PET-OMat-S (machine-learned potential) gives Hf6SnBi2 (P-62m) (remark: without LO-TO splitting) a highest Γ-point phonon frequency of 231 cm⁻¹. BEEF-vdW gives Sr2SeI2 (R-3m) (remark: without LO-TO splitting) a highest Γ-point phonon frequency of 156 cm⁻¹. vdW-DF3-opt2 predicts that NaHgPbSb (F-43m) (remark: without LO-TO splitting) has a highest Γ-point phonon frequency of 129 cm⁻¹. EAM (force field) predicts that TiAu4 (Pnma) (remark: without LO-TO splitting) has a highest Γ-point phonon frequency of 189 cm⁻¹. GGA-PBEsol predicts that Ce2FeNiN (P4/mmm) (remark: without LO-TO splitting) has a highest Γ-point phonon frequency of 894 cm⁻¹. GGA-PBEsol predicts that ordered Hg0.5Mg0.5Te (R3m) (remark: without LO-TO splitting) has a highest Γ-point phonon frequency of 243 cm⁻¹. r2SCAN+D3(BJ) predicts that C15H10O2 (P-1) (0.5 GPa) (remark: without LO-TO splitting) has a highest Γ-point phonon frequency of 3237 cm⁻¹. r²SCAN gives CsSrH3 (Pm-3m) (+1% axial strain in the [001] direction) (remark: without LO-TO splitting) a highest Γ-point phonon frequency of 1052 cm⁻¹. GGA-PBEsol predicts that Ga2BN3 (Imm2) (5 GPa) (remark: without LO-TO splitting) has a highest Γ-point phonon frequency of 939 cm⁻¹. PET-OMAD-S (machine-learned potential) predicts that ScPTe (P4/nmm) (remark: without LO-TO splitting) has a highest Γ-point phonon frequency of 315 cm⁻¹. rev-vdW-DF2 predicts that HfPtO4 (C2/m) (remark: without LO-TO splitting) has a highest Γ-point phonon frequency of 592 cm⁻¹. GGA-PBEsol predicts that tetragonal sodium tantalate (remark: without LO-TO splitting) has a highest Γ-point phonon frequency of 909 cm⁻¹. MACE-MPA-0 (machine-learned potential) gives ordered Sc0.4In0.2Ga0.4N (R3m) (remark: without LO-TO splitting) a highest Γ-point phonon frequency of 588 cm⁻¹. SevenNet-l3i5 (machine-learned potential) gives InSiO3 (P-31m) (remark: without LO-TO splitting) a highest Γ-point phonon frequency of 753 cm⁻¹. MACE-MPA-0 (machine-learned potential) gives Y12AlSn3 (P4/mmm) (remark: without LO-TO splitting) a highest Γ-point phonon frequency of 169 cm⁻¹. PET-MAD-S 1.6 (machine-learned potential) gives PdSi2 (I4/mmm) (remark: doubtful: it relaxed to a cell whose proportions differ from the given one's by over 8%; without LO-TO splitting) a highest Γ-point phonon frequency of 331 cm⁻¹.